First-principles data

DFT (r2SCAN) gives Ti$_3$NbO$_8$ in P2/m a bulk elastic modulus of 222 GPa.
r2SCAN+U gives NaLi$_2$Ni(CO$_3$)(PO$_4$) in P2$_1$ an energy gain of the most stable altermagnetic configuration over the lowest non-altermagnetic one of -3.7 meV per magnetic atom.
DFT (r2SCAN) predicts that Ti$_3$Nb$_2$Sb in P-3c1 has a max. atomic moment of 0.36 μB, a saturation magnetisation μ_0M_s of 0.13 T, a modulus of the electron spin polarization P(E$_F$) of 3 % and an energy of the lowest non-ferromagnetic order relative to the ferromagnetic state of 9 meV per magnetic atom.
PET-OMat, harmonic, on a structure that the potential relaxed and DFT didn't gives Co4Si3 in R-3 a MLIP-predicted lowest ω$_{opt}$(Γ) (< 0 if imaginary) of 124 1/cm, a highest Γ-point phonon frequency without LO-TO splitting (machine-learning potential) of 417 1/cm, a MLIP-predicted frequency of the softest cell-doubling mode (negative for an unstable mode) of 74 1/cm, a most negative phonon frequency (MLIP, 0 if no imaginary modes) of 0 1/cm, a phonon ω$_{max}$ (MLIP) of 417 1/cm and an average vibrational frequency calculated with a machine-learned force field of 256 1/cm.